{"formula": "alpha-Al2O3", "sg": "R-3c", "case": "Cl on O's site next to Si on Al's site, charge -1, spin 1/2, about C1 symmetry, nucleus: Cl with 3 Al at 2.13 to 2.22 Å, part of the defect, 2.71 Å from the atom with the most spin", "xc": "PBEsol on HSE06 geometries", "remark": "the sign means little, as η is near 1", "eQV_zz/h for ³⁵Cl [MHz]": 15.5}